First-principles data

Formula  System  Functional  Remark  log10(r_net / s⁻¹) per site at 150 °C, competing reactions neglected  log10(r_net / s⁻¹) per site at 250 °C, competing reactions neglected  log10(r_net / s⁻¹) per site at 350 °C, competing reactions neglected
amorphous SiO2 with 4.1 OH per nm²  reaction O-[C3H9Si]* + RuCp2 → O-Ru(C5H5)* + [C3H9Si]C5H5 (RuCp2 = bis(cyclopentadienyl)ruthenium) at a full inhibitor layer of (dimethylamino)trimethylsilane (bound by SiMe3(NMe2) + H* → SiC3H9* + C2H7N; 2.8 per nm²), less one molecule per cell,, 1.45 nm² cell, gas at 10 Pa  transition-state theory on optB88-vdW//r²SCAN+rVV10  not checked against measurements; a higher saddle may lie on the way; an unconfirmed saddle; one patch of a glass that a learned potential made; the slab has a lower form; with estimated vibrations  -36.4  -29.6  -25.0